{"formula": "Ta5Fe4Ru", "sg": "P4/mmm", "xc": "r²SCAN", "total spin mag. moment incl. SO coupling [μB per formula unit]": 4.66}